An In atom (bonded to 6 O; 2.03 Å from the defect) at an O vacancy with one H 6.0 Å away (charge -1; as H on metal; the missing O was bonded to 1 In and 2 Ga; the metals nearest to the vacant site are In at 2.0 Å, Zn at 2.3 Å, Ga at 2.5 Å, Ga at 3.0 Å and In at 3.1 Å) in amorphous mixed oxide of indium, gallium and zinc in the atomic proportions 2:3:1 was studied in HSE06 on r2SCAN geometries (remark: such values missed their lab check, which had only other elements; a learned potential made the glass; it may ionize in a larger cell; metals trap two of the electrons, and in HSE06 such forms are almost never as stable as charge +1), where its C_Q(¹¹⁵In) equals -226 MHz.